Calculated properties

With rev-vdW-DF2, we obtain for SiN(CH$_{3}$)$_{2}$(ads) + H(ads) → HN(CH$_{3}$)$_{2}$(ads) + Si(ads) on Si-terminated tetragonal MoSi$_{2}$(112) (remark: not checked against measurements) a reaction energy (each species adsorbed separately) of -0.07 eV.